First-principles data

| formula | space group | method | result |
|---|---|---|---|
| Fr2UI6 | Fm-3m | r²SCAN+U | splitting between the top valence band and the next same-spin band 0.00 eV |
| SrCaMnNbO6 | I-4m2, No. 119 | r²SCAN+U | splitting between the top valence band and the next same-spin band 1.86 eV |
| Ti6CBr12 | P-1, No. 2 | r²SCAN+U+rVV10 | splitting between the top valence band and the next same-spin band 0.38 eV |
| Co3Mn3Sb2O16 | P1, No. 1 | r²SCAN+U | splitting between the top valence band and the next same-spin band 0.05 eV |
| Ag2O(SeO4) | Pnnm, No. 58 | r2SCAN meta-GGA | splitting between the top valence band and the next same-spin band 0.00 eV |
| Rb2AgCrCl6 | Fm-3m, No. 225 | r²SCAN+U+rVV10 | splitting between the top valence band and the next same-spin band 0.00 eV |
| CsMnI3 | P63/mmc, No. 194 | r²SCAN+U+rVV10 | splitting between the top valence band and the next same-spin band 0.00 eV |
| CmOBr | P4/nmm, No. 129 | r²SCAN+rVV10 | splitting between the top valence band and the next same-spin band 0.47 eV |
| Na3Fe(SO4)3 | R-3, No. 148 | r²SCAN+U | splitting between the top valence band and the next same-spin band 0.00 eV; energy spacing ΔE between the α- and β-spin valence-band tops 0.10 eV |
| MnBr2 | R-3m, No. 166 | r²SCAN+U+rVV10 | splitting between the top valence band and the next same-spin band 0.00 eV |
| CeBiBr6 | C2/m, No. 12 | r²SCAN+rVV10 | splitting between the top valence band and the next same-spin band 1.69 eV |
| NaBa3IrO6 | R-3c | r2SCAN meta-GGA | splitting between the top valence band and the next same-spin band 0.00 eV |
| Cs2PbPuSe4 | P2/m, No. 10 | r²SCAN+rVV10 | splitting between the top valence band and the next same-spin band 0.31 eV |
| CsV2MoO8 | P-1, No. 2 | r²SCAN+U | splitting between the top valence band and the next same-spin band 1.32 eV |
| Rb2MnI4 | P21/m, No. 11 | r²SCAN+U+rVV10 | splitting between the top valence band and the next same-spin band 0.00 eV |
| LiCrO2 | Fd-3m, No. 227 | r²SCAN+U | splitting between the top valence band and the next same-spin band 0.00 eV |
| KCoPO4·H2O | Pc, No. 7 | r²SCAN+U | splitting between the top valence band and the next same-spin band 0.04 eV |
| K2MnHfSe4 | P2/m | r²SCAN+rVV10 | splitting between the top valence band and the next same-spin band 0.37 eV |
| BiRu2O6 | P-31m, No. 162 | r2SCAN meta-GGA | splitting between the top valence band and the next same-spin band 0.19 eV |
| Li2Ni2PdO6 | C2/m, No. 12 | r²SCAN+U | splitting between the top valence band and the next same-spin band 0.19 eV |
| spinel Lu2MnS4 | - | r2SCAN meta-GGA | splitting between the top valence band and the next same-spin band 0.00 eV |
| Ba2V(BO3)2 | C2/m, No. 12 | r²SCAN+U | splitting between the top valence band and the next same-spin band 0.05 eV |
| Mg4VO5 | I4/m, No. 87 | r²SCAN+U | splitting between the top valence band and the next same-spin band 0.00 eV |
| KPdZrF7 | Pnna | r2SCAN meta-GGA | splitting between the top valence band and the next same-spin band 0.00 eV |